Within r²SCAN, PuV4O12 (Pbcn) (remark: the magnetic order is undecided) is found to have a largest atomic moment of 3.59 μB, a magnetisation of 0.16 T and a lead of parallel spins over the best other order of 0.0 meV per magnetic atom. Ni11O12 (P-3m1) was studied in r²SCAN, where its largest atomic moment equals 1.59 μB, its magnetisation equals 0.00 T, its size of the spin polarisation at Fermi level equals 0.00 % and its lead of parallel spins over the best other order equals -98 meV per magnetic atom. RaNiO3 (R-3m) was studied in r²SCAN+U (remark: the magnetic order is undecided), where its largest atomic moment equals 0.27 μB, its magnetisation equals 0.00 T and its lead of parallel spins over the best other order equals 0.0 meV per magnetic atom. Cs2SrVO4 (P21/m) was studied in r²SCAN+U, where its largest atomic moment equals 0.69 μB, its magnetisation equals 0.00 T and its lead of parallel spins over the best other order equals -1 meV per magnetic atom. Mg7CrS8 (I4/mmm) was studied in r²SCAN (remark: the magnetic order is undecided), where its largest atomic moment equals 3.47 μB, its magnetisation equals 0.17 T and its lead of parallel spins over the best other order equals 10 meV per magnetic atom. Within r²SCAN+U, Ba2NiUO6 (Fm-3m) (remark: the magnetic order is undecided) is found to have a largest atomic moment of 1.69 μB, a magnetisation of 0.16 T and a lead of parallel spins over the best other order of 0.0 meV per magnetic atom. VO2 (I4/m) was studied in r²SCAN, where its largest atomic moment equals 0.79 μB, its magnetisation equals 0.32 T and its lead of parallel spins over the best other order equals 11 meV per magnetic atom. Within r²SCAN, NiTi2O5 (Cmcm) is found to have a largest atomic moment of 1.61 μB, a magnetisation of 0.00 T and a lead of parallel spins over the best other order of -4 meV per magnetic atom. Within PBEsol, NbMoGa6 (P4/mmm) (remark: the magnetic order is undecided) is found to have a largest atomic moment of 0.35 μB, a magnetisation of 0.04 T, a size of the spin polarisation at Fermi level of 43 % and a lead of parallel spins over the best other order of 0.0 meV per magnetic atom. MnCoNi6 (Fm-3m) was studied in r²SCAN, where its largest atomic moment equals 3.50 μB, its magnetisation equals 1.31 T, its size of the spin polarisation at Fermi level equals 64 % and its lead of parallel spins over the best other order equals 24 meV per magnetic atom. Within r²SCAN, CrTiN2 (R-3m) is found to have a largest atomic moment of 2.23 μB, a magnetisation of 0.65 T, a size of the spin polarisation at Fermi level of 81 % and a lead of parallel spins over the best other order of 132 meV per magnetic atom. Sm2MnN2 (I4/mmm) was studied in r²SCAN (remark: 4f moments left out), where its largest atomic moment equals 3.13 μB, its magnetisation equals 0.00 T, its size of the spin polarisation at Fermi level equals 0.00 % and its lead of parallel spins over the best other order equals -29 meV per magnetic atom.